We ran r²SCAN on Nb36O37 (Cmmm) and found that its formation energy is -2.22 eV atom⁻¹.
When Cs4Ag2TaSbTe8 (C2) is calculated with r2SCAN+rVV10, the formation energy is -0.68 eV atom⁻¹.
We ran r²SCAN on LuCuSe2 (P63mc) and found that its formation energy is -1.35 eV atom⁻¹.
When BiSeO4 (P-1) is calculated with HSE06+D3, the formation energy is -0.83 eV atom⁻¹.
When Co2O3 (Cm) is calculated with r2SCAN+U+rVV10, the formation energy is -0.96 eV atom⁻¹.
When RhZr2N2Se2 (R-3m) is calculated with r²SCAN, the formation energy is -1.36 eV atom⁻¹.
We ran r²SCAN on InWO4F (C2/c) and found that its formation energy is -2.29 eV atom⁻¹.
When HfAg (Cmcm) is calculated with r²SCAN, the formation energy is 0.10 eV atom⁻¹.